First-principles data

crystal, space group, case, functional, remark, result
polycrystalline θ-CuAl2 interconnect line with a 1 nm nonconducting liner, -, "trench twice as deep as wide, 295 K, diffuse walls, grain length three times the conductor's width", LAK + a Boltzmann-Landauer line model, not checked against measurements; some of the line model's inputs missed their lab checks; the grain boundaries' resistance may not be converged, line resistance (12 nm trench width) 633 Ω/μm
BAs, "F-43m, cubic", "Al substituting for B at the (111) coherent twin boundary, a rotation twin, charge 0", HSE06 on r2SCAN geometries (VASP), not checked against measurements, segregation energy at the site closest to the fault plane (negative = bound) -0.074 eV